Computed values

We ran hybrid DFT (HSE06) on an O vacancy near the a-Al₂O₃/ZnO(112̄0) interface (depth in ZnO = 0.5 Å relative to interface 1, first-shell neighbours 1×Al, 3×Zn) (remark: one site in one model) and found that its net spin moment (charge state +1) is 1 μB, its shortest distance across the vacancy, Zn-Zn (charge state +1) is 3.28 Å and its largest Hirshfeld spin of one atom, on Zn (charge state +1) is 0.23 μB.
When an F atom (bonded to W; one of 3 alike) of intact adsorbed WF6 on amorphous HfO2 with 6.7 F per nm² (coverage 0.84 per nm²) is calculated with r²SCAN ΔSCF on r²SCAN+rVV10 geometries (remark: not checked against measurements; one small patch, and a learned potential made the glass; the surface is metastable, as it has a lower form; a bond of the surface opens), the core-level F 1s binding-energy shift (relative to F bonded to W in gaseous WF6) is -2.58 eV, the initial-state part of the F 1s shift (relative to F bonded to W in gaseous WF6) is -1.25 eV and the final-state (screening) part of the F 1s shift (relative to F bonded to W in gaseous WF6) is -1.33 eV.
We ran DFT (r2SCAN) on a free-standing 0.47 nm diameter [100] nanowire of HfSi2 (Cmcm) (4 atoms per repeat, as HfSi3) (remark: this method missed its lab check on elements' work functions; magnetic here, unlike the bulk, perhaps spuriously) and found that its work function is 4.43 eV.
We ran HSE06 (partly with r²SCAN force constants) + T-matrix and Boltzmann transport on substitutional Rh on the Si site in beta-Si₃N₄ (defects of charge +1 at 1×10²⁰ cm⁻³, no scattering by free electrons or holes, mean over crystal directions) (remark: the same calculation in r2SCAN missed its lab check on dopants that give free carriers; the defect's scattering is probably a little low; may not be converged in the phonon mesh; this method makes the pure crystal's conductivity far too high; a defect's relative effect may be much too large) and found that its reduction of the lattice thermal conductivity at 300 K is 69 %.
We ran DFT (r2SCAN) on an O atom (bonded to 2 Ga and 1 Zn; 3.24 Å from the defect) at interstitial H (charge -1; as H on metal; nearest metals Zn at 1.6 Å, Ga at 1.9 Å, Ga at 3.0 Å, Ga at 3.1 Å and Ga at 3.2 Å) in amorphous In-Ga-Zn oxide (In:Ga:Zn = 1:2:1) (remark: such values missed their lab check; a learned potential made the glass; usually not the lowest form at this charge) and found that its quadrupole coupling C_Q of ¹⁷O is 5.14 MHz and its field-gradient asymmetry η is 0.43.
We ran r²SCAN on r²SCAN+rVV10 geometries on a C atom (bonded to 3 H and C; C-C 1.51 Å) of intact adsorbed Hf(NEtMe)4 on Ru(0001), with a quarter layer of O in hcp hollows (2×2) (coverage 0.57 per nm²) and found that its Bader charge of C (ground state) is -0.06 e, its Bader charge of C (with the core hole, counting its charge) is -1.12 e and its adsorbate's gain of Bader electrons with the core hole (which overstates the charge transfer) is 0.46.
When the Si-Si bond-breaking attack of HF₂⁻(aq) on the SiF₃-SiH₂SiH₃ cluster model of silicon (associative pathway, 3 additional explicit waters, etchant concentration 1 mol/L) is calculated with ωB97M-V/C-PCM//B3LYP-D4 (remark: this method missed its lab check; no saddle was found, so a constrained structure stands in for it), the Gibbs energy of the first transition state relative to the separated reactants (Si-F forms, 25 °C) is 32.3 kJ/mol.
When BH₃ on Ir(111) in the presence of preadsorbed acac (1.9 ligands/nm²) (1.61 nm² cell, acac: acetylacetonate) is calculated with optB88-vdW//rev-vdW-DF2 (remark: the same calculation in rev-vdW-DF2 missed its lab check on clean surfaces; the clean surface's cell may differ in width), the change in adsorption energy from the clean surface (positive if weaker) is 0.10 eV.
When a shorted ZrO₂-based FeCAP (Pca21 phase, (001) orientation) with WSi₂(001) electrodes terminated by silicon (8 cation planes thick, tetragonal WSi2 strained to fit the film, abrupt single-domain model, polarization counted from cubic fluorite, polarized from bottom to top, with one O moved from the film's outermost layer into the electrode at the top interface, one per 53 Å², neutral cell) is calculated with r²SCAN+rVV10 (remark: not checked against measurements), the number of electrons that the defect gives the bottom electrode's own atoms (Bader) is 0.15, the number of electrons that the defect gives the top electrode's own atoms (Bader) is -1.16, the Bader charge of the moved O is -1.59 e and the depth of the moved O past the electrode's first metal plane is 2.11 Å.
When the vacancy–Si complex (V_O–Si_Hf) in ordered Hf₀.₅Zr₀.₅O₂ (Pc, No. 7) (O position, neighbour shell 2 Hf + 1 Zr averaging 2.11 Å, spin moment 1 μB at q = +1, 0 μB at q = 0, metastable at q = +1) is calculated with hybrid DFT (HSE06) (remark: it has rearranged away from the named sites; one charge is never the lowest (negative U); such barriers missed their lab check, and real ones can be far lower), the classical capture barrier from the configuration-coordinate curves (electron capture at charge +1) is 0.39 eV and the Marcus capture barrier (electron capture at charge +1) is 0.35 eV.
We ran RPBE//rev-vdW-DF2 on the reaction Rh(EtCp)* + H* → Rh* + EtCpH* on Rh(100) (EtCpH: 1-ethylcyclopentadiene) (remark: the path may rise further; only an estimate, as no saddle converged) and found that its activation barrier from the separately adsorbed reactants is 2.47 eV.
When the F–B complex (F_O–B_Si) in sinoite (Si₂N₂O) (charge -1, spin 1/2, about C1 symmetry, nucleus: B with 3 N at 1.47 to 1.49 Å, part of the defect, 3.5 Å from the atom with the most spin) is calculated with r²SCAN on HSE06 geometries (remark: this charge is never the stable one), the quadrupole coupling eQVzz/h of ¹¹B is 3.32 MHz and the net spin on the atom (in its Voronoi cell) is 0.021 electrons.
We ran PBEsol on HSE06 geometries on the Ti–N complex (Ti_Hf–N_O) in HfSiO₄ (I4₁/amd, No. 141) (charge 0, spin 1/2, about Cs symmetry, nucleus: O with 1 Si at 1.62 Å and 2 Hf at 2.11 to 2.26 Å, 2.84 Å from the atom with the most spin, mean of 2 alike) (remark: the sign means little, as η is near 1) and found that its quadrupole coupling eQVzz/h of ¹⁷O is -2.42 MHz.
We ran HSE06-D3(BJ)//r²SCAN+rVV10 on the reaction PH3(g) → PH2* + H* (dissociative adsorption; PH2 goes to the Ga adatom and H to the N rest atom) at an adatom and the nearest rest atom (bare Ga and bare N) on clean GaN(0001̄) surface with gallium adatoms in a (2×2) arrangement (surface supercell of 1.05 nm²) (remark: not checked against measurements) and found that its reaction energy (from the separated reactants to the product) is -3.52 eV.
We ran HSE06//r²SCAN+rVV10 on the removal of one surface atom as Si(g) on initially bare Si(100), with buckled dimers (p(2×2)), after adsorbing 6.8 N per nm² (1.18 nm² cell) (remark: not checked against measurements; a rebuilt layer, which a real surface needn't reach; an upper bound) and found that its removal energy (at the easiest site found, with any ligands taken from the surface) is 4.92 eV.
We ran LAK on r²SCAN geometries on an In atom (bonded to 6 O; 3.98 Å from the defect) at an O vacancy (charge +2; the missing O was bonded to 3 In and 1 Ga; nearest metals In at 2.2 Å, In at 2.3 Å, In at 2.5 Å, Ga at 2.6 Å and Ga at 3.1 Å) in amorphous In-Ga-Zn oxide (In:Ga:Zn = 2:1:3) (remark: such values missed their lab check, which had only other elements; a learned potential made the glass) and found that its quadrupole coupling C_Q of ¹¹⁵In is 197 MHz.
When substitutional Se on the O site in monoclinic Ga₂O₃ (3-fold Ga-coordinated O site, mean distance 1.91 Å, total magnetic moment 1 μB for q = +3 and 0 μB for q = +2) is calculated with hybrid DFT (HSE06) (remark: one charge is never the lowest (negative U)), the transition level above valence band (+3/+2) is 0.78 eV and the transition level below conduction band (+3/+2) is 3.43 eV.
When a K interstitial in Al₇BN₈ (Cm, No. 8) (chemically ordered alloy) is calculated with DD-RSH-CAM (remark: a lower state may be missing; the guest may have taken a host atom's site; the carriers may be the host's own; this method missed its lab check), the transition level above valence band (+1/0) is 4.28 eV and the transition level below conduction band (+1/0) is 1.62 eV.
When gaseous TeBr4 (name: tellurium tetrabromide) is calculated with binary-encounter-Bethe (BEB) theory on G0W0 levels//ωB97X-D3(BJ) (remark: not checked against measurements), the total electron-impact ionization cross section at 70 eV is 22.3 Å², the total electron-impact ionization cross section at 100 eV is 20.5 Å², the total electron-impact ionization cross section at 200 eV is 15.1 Å², the total electron-impact ionization cross section at 500 eV is 8.33 Å² and the total electron-impact ionization cross section at 1000 eV is 4.92 Å².
When the aqueous conversion of [Te(C6H4O2)(OH)2] (seesaw, singlet, ligand bound by 2 phenolic O) to [Te(C6H4O2)(OH)2(H2O)] (square pyramidal, singlet, ligand bound by 2 phenolic O) (balanced by liquid water; ligand, in any protonation state: catecholate) is calculated with PBE0-D3(BJ)/SMD//B3LYP-D4 with no outer waters (remark: not checked against measurements), the standard Gibbs energy change at 25 °C is 8.5 kJ/mol.
We ran PBEsol on r²SCAN+rVV10 geometries on (001)-oriented polar orthorhombic Hf₀.₅Zr₀.₅O₂ (space group Pca2_1) between short-circuited titanium-terminated TiN(111) electrodes (8 cation planes thick, ordered alloy, rock-salt TiN strained to fit the film, single domain, polarization counted from cubic fluorite, with Ga in place of all the outermost cations and 1/2 O removed for each outermost cation at its top interface, polarized away from the top interface) (remark: not checked against measurements; an interface reacted; the film became distorted at an interface; the reference film became distorted at an interface) and found that its shift of the top interface's electron barrier from the stoichiometric interface's is 1.15 eV.
When the etch step (*O)SiF3 + HF(g) + H2O(g) → *OH + H2O(g) + SiF4(g) (HF breaking the last Si-O back bond, with H2O as the proton's relay; once the site has reacted with 2 HF) on a-SiO₂ with 4.1 F atoms/nm² (Si site with initial Si-F bond lengths of 1.56, 1.57 and 1.57 Å and Si-O of 1.60 Å, cleavage of the 1.60 Å bond, 1.45 nm² surface cell) is calculated with RPBE//r²SCAN+rVV10 (remark: not checked against measurements; one patch of a glass that a learned potential made; one site of one small amorphous model; the surface is metastable, as it has a lower form), the co-adsorption energy of both molecules before reaction (negative if bound) is -0.56 eV, the reaction energy (from the separated reactants to the separated products) is -0.66 eV, the reaction energy (from the separated reactants to the adsorbed products, before desorption) is -0.09 eV and the desorption energy of both gaseous products is -0.57 eV.
We ran ωB97M-V//r²SCAN+rVV10 on the ligand transfer F* + Al(CH3)3 → CH3* + AlF(CH3)2, which hands CH3 to a top Sc atom (originally bonded to 6 F) on ScF3(100) at its sixfold site (1.62 nm² cell) (remark: not checked against measurements) and found that its adsorption energy before reaction (negative if bound) is -1.90 eV, its reaction energy (from the separated reactants to the separated products) is 0.49 eV, its reaction energy (from the separated reactants to the adsorbed products, before desorption) is -2.00 eV and its desorption energy of the gaseous product is 2.49 eV.
When an H atom (neighbours Zn at 1.61 Å (which has 3 O), In at 1.87 Å (4 O); nearest O at 2.42 and 2.54 Å) at interstitial H (charge -1; as H on metal; nearest metals Zn at 1.6 Å, In at 1.9 Å, Zn at 2.7 Å, Zn at 3.0 Å and Zn at 3.1 Å) in amorphous In-Zn oxide (In:Zn = 1:3) is calculated with HSE06 on r²SCAN geometries (remark: such values missed their lab check, which had only other elements; a learned potential made the glass; usually not the lowest form at this charge), the quadrupole coupling C_Q of ²H is 0.061 MHz and the field-gradient asymmetry η is 0.59.